According to r2SCAN+rVV10, fcc Ag (111) on a rhombohedral RbPrSe2 (0001) substrate has a shortest distance across of 3.43 Å and an interface dipole of 2.23 eV. According to r2SCAN+rVV10, cubic AcH2 (110) on a rhombohedral RbTbSe2 (10-14) substrate, coincidence cell 2 has a shortest distance across of 2.39 Å and an interface dipole of -0.676 eV. According to r2SCAN+rVV10 with HSE06 band edges, the cubic Rb2O (111)/monoclinic Bi2In4S9 (100) heterojunction has a valence offset (film less substrate) of 1.76 eV and a conduction offset (film less substrate) of 2.21 eV. According to DFT-r2SCAN, Ta2Si (I4/mcm) has a shear modulus of 124 GPa and a Young's modulus of 315 GPa. At the r2SCAN+rVV10 level, BiBrTe/CdPSe3 bilayer shows a binding energy of 12.0 meV/Å², a spacing of 3.64 Å and an interface dipole of 0.0190 eV. According to r2SCAN+rVV10, trigonal La2O2S (0001) on a cubic InP (111)B substrate has a work of separation of 1.09 J/m², a shortest distance across of 1.67 Å and an interface dipole of -2.45 eV. According to r2SCAN+rVV10, Fm-3m YP(100) on Fm-3m HoTe(100) has a work of separation of 0.631 J/m², a shortest distance across of 2.72 Å and a contact potential of 0.723 eV. According to r2SCAN+rVV10, orthorhombic CuTe (001) on a hexagonal GaN (10-10) substrate (remark: this method failed a lab check: work of separation) has a work of separation of 0.428 J/m². According to DFT-r2SCAN, Ti on top of InGaAs2 (001) has an interface energy of -0.894 J/m². At the r2SCAN+rVV10 with HSE06 band edges level, the Nb (110)–1L-GaSe interface (remark: the sheet didn't stay whole; this method failed a lab check: a barrier's change between two contacts, against spectra) shows an electron barrier of 1.37 eV and a hole barrier of 1.62 eV. At the r2SCAN+rVV10 level, orthorhombic CuTe (001) on a cubic GaP (110) substrate (remark: this method failed a lab check: work of separation) shows a work of separation of 0.292 J/m². At the r2SCAN+rVV10 level, tetragonal Zr2Ni (101) on a fcc Cu (110) substrate, coincidence cell 4 shows a work of separation of 3.37 J/m², a shortest distance across of 2.41 Å and a contact potential of -0.919 eV. According to r2SCAN+rVV10, cubic SrS (100) on a proustite Ag3AsS3 (11-20) substrate has a work of separation of 0.632 J/m², a shortest distance across of 2.35 Å and an interface dipole of -1.70 eV. At the r2SCAN+rVV10 level, rhombohedral Sb (0001) on a cubic Si (100) substrate, coincidence cell 4 shows a shortest distance across of 2.62 Å and an interface dipole of -0.123 eV. According to HSE06 with r2SCAN's spin-orbit shift, WSe2 on MgPSe3 has a calculated lower sheet's gap of 3.04 eV and a calculated upper sheet's gap of 1.72 eV. According to r2SCAN+rVV10 with HSE06 band edges, Zn (0001)/YAlO3 (100) (orthorhombic perovskite structure) has an electron barrier of 3.11 eV. According to r2SCAN+rVV10, Fm-3m Ag(111) on Immm Li2PdO2(011) has a shortest distance across of 2.62 Å and an interface dipole of 1.80 eV. At the r2SCAN+rVV10 level, cubic TaC (100) on an orthorhombic LaScO3 (100) substrate (remark: this method failed a lab check: work of separation) shows a work of separation of 1.91 J/m². According to r2SCAN+rVV10 with HSE06 band edges, R-3m Sr3P2O8(0001) on R-3c AlF3(0001) has a valence offset (film less substrate) of 8.64 eV and a conduction offset (film less substrate) of 5.43 eV. At the r2SCAN+rVV10 with HSE06 band edges level, monoclinic Lu2WO6 (100) contacted by monoclinic TiO (001) (remark: this method failed a lab check: a barrier's change between two metals on one substrate) shows an electron barrier of 0.404 eV and a hole barrier of 4.34 eV. According to r2SCAN+rVV10, I4/m Ti4O5(100) on I4/mmm Ba3In2O6(001) (remark: this method failed a lab check: work of separation) has a work of separation of 1.62 J/m². According to r2SCAN+rVV10, cubic GaN (110) on a cubic GeTe (100) substrate has a work of separation of 1.02 J/m², a shortest distance across of 1.97 Å and an interface dipole of 0.0291 eV. According to r2SCAN+rVV10, Pm-3m PrHg(100) on C2/c Cu6Sn5(001) has a work of separation of 2.53 J/m², a shortest distance across of 2.58 Å and a contact potential of -1.43 eV. At the r2SCAN+rVV10 with HSE06 band edges level, F-43m GaP(110) on P213 FeSi(110) shows a valence offset (film less substrate) of -0.113 eV and a conduction offset (film less substrate) of 0.644 eV.